GaAl3BAs5 (R3m), (11-20)-oriented surface, 7.8 Å thick film / r2SCAN+D4 / conduction band minimum below the vacuum level 4.2 eV
GaAlSeS (P-3m1), atomically thin sheet, 2 monolayers / r2SCAN+D3(BJ) / conduction band minimum below the vacuum level 4.4 eV
RbAuC2 (P4/mmm), (110)-oriented surface, 12.6 Å thick film / r2SCAN / conduction band minimum below the vacuum level 2.6 eV
KBiSSe (R3m), (11-20)-oriented surface, 8.3 Å thick film / PBEsol / conduction band minimum below the vacuum level 2.6 eV